Computed values

LDA run on polar orthorhombic (Pca21) HfO2 with N on 3.12% of the anion sites and F on 3.12% of the anion sites, unstrained Hf32O60N2F2 supercell (remark: not checked against measurements) finished: polycrystalline bulk modulus in the Hill approximation = 241 GPa, Hill-averaged shear modulus = 118 GPa
r2SCAN+rVV10 run on Ce-doped m-Hf0.5Zr0.5O2 (P21/c), 6.25 cat% Ce, unstressed, disorder represented by a single Hf15Zr15Ce2O64 quasirandom cell (remark: not checked against measurements) finished: polycrystalline bulk modulus in the Hill approximation = 169 GPa, Hill-averaged shear modulus = 92 GPa